orthorhombic Co1 Hf3 Ni1 Si3 (space group Cmc21, no. 36)
functional: optB88-vdW
remark: doubtful: it includes the strain energy of another functional's geometry
E_mix (ref. Hf3Co2Si3 and Hf3Ni2Si3, both Cmcm): 1.579 meV atom⁻¹